According to DFT (r2SCAN), Mg$_5$PtIn in P4/mmm, #123 has a mean Bader charge (Mg) of 1.45 e, a mean Bader charge (Pt) of -4.23 e and a mean Bader charge (In) of -3.03 e.
According to r2SCAN+SOC, C$_5$H$_8$N$_2$O$_2$ in Pnma, #62 has a valence spin splitting of 0.00 meV, a valence spin splitting coefficient α of 0.00 eV Å, a conduction spin splitting of 0.00 meV and a conduction spin splitting coefficient α of 0.00 eV Å.
At the r2SCAN shifted to the HSE06 gap level, CuMoC2O4NH5 in P-1 shows an onset of direct absorption at 1 per μm of 3.64 eV, a computed onset above band gap of 0.00 eV, an onset of direct absorption at 10 per μm of 3.65 eV, a direct absorption at 589 nm of 0.00 per μm and an efficiency of an ideal solar cell 0.5 μm thick by direct absorption of 0.8 %.
According to DFT (r2SCAN), D022 HfGa$_3$ in I4/mmm, #139 has a reflectance (450 nm) of 62 %, a reflectance (550 nm) of 57 %, a reflectance (633 nm) of 52 % and a reflectance (650 nm) of 52 %.
At the DFT (r2SCAN) level, Zr(PO$_4$)F in C2/c, #15 shows an electrons per atom (filled shells, Zr 4d) of 1.6, a band centre from the valence band top (filled shells, Zr 4d) of -3.97 eV, an electrons per atom (filled shells, P 3p) of 1.0, a band centre from the valence band top (filled shells, P 3p) of -4.81 eV, an electrons per atom (filled shells, O 2p) of 5.0 and a band centre from the valence band top (filled shells, O 2p) of -2.45 eV.
According to r2SCAN+rVV10, BeH$_2$Br$_2$ in C2/c, #15 has a field gradient Vzz (Be) of 0.065 ×10²¹ V/m², a field gradient's asymmetry (Be) of 0.00, a quadrupole coupling size (Be) of 0.083 MHz, a highest NQR line (Be) of 0.042 MHz, a field gradient Vzz (H) of 3.25 ×10²¹ V/m² and a field gradient's asymmetry (H) of 0.00.
According to r2SCAN+rVV10, LiAuIn$_2$Te$_4$ in I$\bar{4}$2m, #121 has a mean Bader charge (Li) of 0.87 e, a mean Bader charge (Au) of -0.24 e, a mean Bader charge (In) of 0.83 e and a mean Bader charge (Te) of -0.57 e.
At the DFT (r2SCAN) level, Ta3MnFe2 in Cmmm shows a magnetisation of 0.26 T and a spin polarisation at Fermi level of 61 %.
At the r2SCAN+rVV10 shifted to the HSE06 gap level, KCeSiS4 in P21 shows an onset of direct absorption at 1 per μm of 3.54 eV, a computed onset above band gap of 0.04 eV, an onset of direct absorption at 10 per μm of 5.49 eV, a direct absorption at 589 nm of 0.00 per μm and an efficiency of an ideal solar cell 0.5 μm thick by direct absorption of 0.6 %.
At the r2SCAN+U+rVV10 level, Li$_2$MoBr$_6$ in R$\bar{3}$, #148 shows an energy above hull of 32 meV/atom and a density of 4.27 g/cm³.
According to r2SCAN+rVV10, Ba$_6$As$_2$NS in P2$_1$/c, #14 has a magnetisation of 0.033 T and a spin polarisation at Fermi level of 89 %.
At the DFT (r2SCAN) level, Sr2SiS8O28 in P21/c shows a distance to the next valence band of 0.00 eV.